Simulation summary

[one-shot HSE06 on r²SCAN+rVV10 orbitals and geometries] substrate-free HfO2 film 8 cation layers thick, cut parallel to the (100) plane of the tetragonal P42/nmc crystal, planes indexed using lattice constants 3.6, 3.6, 5.2 Å, after adsorption of 5 H2O on each face of the 37 Å² cell (remark: not checked against measurements): energy of the crystal that it was cut from relative to the bulk monoclinic (P21/c) phase = 155.5 meV per cation
[r²SCAN+rVV10] unsupported (100) nanosheet comprising 5 cationic layers of orthorhombic Pbcn-ZrO2, indices defined for lattice constants 5.0, 5.6, 5.2 Å, nothing adsorbed (remark: not checked against measurements): energy of the crystal that it was cut from relative to the bulk monoclinic (P21/c) phase = 142.5 meV per cation
[LDA on r²SCAN+rVV10 geometries] substrate-free Hf0.5Zr0.5O2 film 7 cation layers thick, cut parallel to the (110) plane of the tetragonal P42/nmc crystal, indexed with a = 3.6 Å, b = 3.6 Å, c = 5.2 Å, alternating Hf/Zr layers, no adsorbates (remark: not checked against measurements): energy of the crystal that it was cut from relative to the bulk monoclinic (P21/c) phase = 84.7 meV per cation